Computed values

hexagonal La3Mg3PtIn2 (P-62m) was studied in r²SCAN (remark: metallic, and in good metals electrons carry most of the heat), where its bulk/shear modulus ratio equals 2.28, its longitudinal acoustic velocity equals 3.68 km/s, its transverse speed of sound equals 1.94 km/s, its v_m equals 2.17 km/s, its Θ_D equals 215 K and its minimum phonon thermal conductivity equals 0.47 W/(m·K). Within r²SCAN+U, tetragonal DyCrO4 (dysprosium chromate(V)) (I4_122) is found to have a bulk/shear modulus ratio of 2.76, a longitudinal acoustic velocity of 6.01 km/s, a transverse speed of sound of 2.97 km/s, a v_m of 3.34 km/s, a Θ_D of 421 K and a minimum phonon thermal conductivity of 1.2 W/(m·K). Within r²SCAN, orthorhombic La3Ir2Cu2Si4 (Immm) is found to have an electron occupation of the 3d subshell per copper atom of 9.7, an occupied Cu 3d band centre relative to E_F of -3.46 eV, an electron occupation of the 3p subshell per silicon atom of 3.0 and an occupied Si 3p band centre relative to E_F of -3.19 eV. L-Mg2NF was studied in GW (G₀W₀@r²SCAN), where its theoretical direct band gap equals 4.73 eV, its quasiparticle weight at the valence band maximum equals 0.78 and its CBM quasiparticle weight Z equals 0.84. Within r²SCAN+U, orthorhombic RbFeCl3·2H2O (Pcca) (remark: elastically unstable) is found to have an elastic stiffness C44 of -0.5 GPa, an elastic stiffness C55 of 10.1 GPa and an elastic stiffness C66 of 0.6 GPa. orthorhombic NbCrRu (Amm2) was studied in r²SCAN, where its shortest Cr–Cr distance equals 2.33 Å, its d_NN(Cr–Ru) equals 2.36 Å and its d_NN(Nb–Ru) equals 2.80 Å. Within r²SCAN, tetragonal VRh4Pt4 (I4/mmm) is found to have an electron occupation of the 3d subshell per vanadium atom of 3.7, an occupied V 3d band centre relative to E_F of -2.63 eV, an electron occupation of the 4d subshell per rhodium atom of 8.2, an occupied Rh 4d band centre relative to E_F of -3.03 eV, an electron occupation of the 5d subshell per platinum atom of 8.9 and an occupied Pt 5d band centre relative to E_F of -3.82 eV. Within r²SCAN, Ca2CeTaN4 (P2/m) is found to have an electron occupation of the 2p subshell per nitrogen atom of 4.3 and an occupied N 2p band centre relative to E_F of -3.70 eV. orthorhombic La3UO7 (Cmcm) was studied in HSE06, where its theoretical direct band gap equals 3.67 eV. Within r²SCAN+rVV10, orthorhombic C2H6ClN5 (P2_12_12_1) is found to have a ΔH_f of -0.02 eV/atom. Within r²SCAN+rVV10, orthorhombic BaCu2Te2 (Pnma) is found to have an E above hull of 16 meV/atom, an E_coh per atom of 3.97 eV/atom, a volumetric mass density of 6.81 g cm⁻³ and a SOC-corrected formation energy of -0.860 eV/atom. Within r²SCAN+rVV10, monoclinic YCBr (C2/m) is found to have a dip position in the reflection spectrum of 500 nm and a minimum reflectance of the dip of 16 %.